Simulation summary

When neutral Ni(Co) in NiCoSi2 [P21] (32-atom cell, chemical potentials of the pure elements) is calculated with PET-OMat-S (machine-learned potential), the defect formation energy is 0.49 eV. When neutral Li(i) in AlGa2InO6 [Cm] (30-atom cell, chemical potentials of the pure elements) is calculated with PW91 (remark: doubtful: it includes the strain energy of another functional's geometry), the defect formation energy is -0.38 eV. We ran MACE-MPA-0 (machine-learned potential) on neutral V(Sn) in cubic perovskite SnBaO3 (40-atom cell, chemical potentials of the pure elements) and found that its defect formation energy is 9.22 eV. We ran DFT (PBEsol) on neutral V(Zn) in SnZn4SiO8 [I-4] (28-atom cell, chemical potentials of the pure elements) and found that its defect formation energy is 6.22 eV. When neutral P(i) in GaP [R-3m] (Ga-rich limit, 28-atom supercell) is calculated with DFT (LDA), the defect formation energy is 3.45 eV. We ran DFT (PBE) on a neutral Sb vacancy (3-fold site) in Sb2STe2 [R3m] (35-atom cell, from the pure elements) (remark: doubtful: it includes the strain energy of another functional's geometry) and found that its defect formation energy is 1.20 eV. We ran PBE+D3(BJ) on neutral V(Se) (site 5 of 7) in MoW3SSe7 [P3m1] (36-atom cell, chemical potentials of the pure elements) and found that its defect formation energy is 3.03 eV. We ran PBE+D3(BJ) on a neutral Se interstitial in SnSiS2Se2 [Pm] (24-atom cell, from the pure elements) and found that its defect formation energy is 0.98 eV. We ran DFT (PBEsol) on neutral V(Sn) in SnSi3Ge4 [Cm] (32-atom cell, chemical potentials of the pure elements) (remark: doubtful: it includes the strain energy of another functional's geometry) and found that its defect formation energy is 2.18 eV. We ran DFT (PBE) on neutral V(Al) in Al4GaP5 [I-4] (30-atom cell, chemical potentials of the pure elements) and found that its defect formation energy is 5.07 eV. When a neutral C interstitial in BaPtSi3 [I4mm] (25-atom cell, from the pure elements) is calculated with DFT (r2SCAN), the defect formation energy is 1.27 eV. When neutral V(C) in Ti2CN [R-3m] (28-atom cell, chemical potentials of the pure elements) is calculated with SevenNet-0 (machine-learned potential), the defect formation energy is 1.08 eV. We ran DFT (PBE) on a neutral F interstitial in bct C [I4/mmm] (32-atom cell, from the pure elements) (remark: doubtful: it includes the strain energy of another functional's geometry) and found that its defect formation energy is 8.36 eV. When neutral Se(i) in ZnCu2GeSe4 [I-4] (32-atom cell, chemical potentials of the pure elements) is calculated with DFT (r2SCAN) (remark: doubtful: it includes the strain energy of another functional's geometry), the defect formation energy is 3.27 eV. When neutral W(Mo) in MoWS2Se2 [P3m1] (24-atom cell, chemical potentials of the pure elements) is calculated with PET-OMAD-S+D3(BJ) (machine-learned potential), the defect formation energy is 0.27 eV. When a neutral Ge vacancy (site 6 of 7) in Ge7Si3 [Cm] (30-atom cell, Si-rich) is calculated with DFT (LDA) (remark: doubtful: it includes the strain energy of another functional's geometry), the defect formation energy is 2.73 eV. When a neutral B interstitial in B2 AuZn [Pm-3m] (32-atom cell, Au-rich) is calculated with MACE-MPA-0 (machine-learned potential), the defect formation energy is 2.70 eV. When neutral Si(i) in Ge5Si3 [Pmm2] (Si-rich limit, 32-atom supercell) is calculated with DFT (r2SCAN), the defect formation energy is 4.54 eV. We ran DFT (PBEsol) on neutral V(Cd) (site 4 of 6) in Cd3Se2Te [P3m1] (36-atom cell, chemical potentials of the pure elements) and found that its defect formation energy is 2.67 eV. We ran MACE-MPA-0 (machine-learned potential) on neutral V(Al) (10-fold site) in Al4CoRu [R-3m] (24-atom cell, chemical potentials of the pure elements) and found that its defect formation energy is 2.09 eV. We ran SCAN on neutral O(i) in Sb2SeTe2 [P1] (30-atom cell, chemical potentials of the pure elements) (remark: doubtful: it includes the strain energy of another functional's geometry) and found that its defect formation energy is -0.85 eV. We ran DFT (PBE) on a neutral In vacancy (11-fold site) in Ni2In3 [P-3m1] (30-atom cell, Ni-rich) (remark: doubtful: it includes the strain energy of another functional's geometry) and found that its defect formation energy is 1.03 eV. We ran DFT (PBE) on a neutral N vacancy (site 8 of 8) in GeSi5N8 [Pm] (28-atom cell, from the pure elements) (remark: doubtful) and found that its defect formation energy is 4.25 eV. We ran rev-vdW-DF2 on neutral V(W) in MoWS4 [R3m] (24-atom cell, chemical potentials of the pure elements) (remark: doubtful: it includes the strain energy of another functional's geometry) and found that its defect formation energy is 6.23 eV.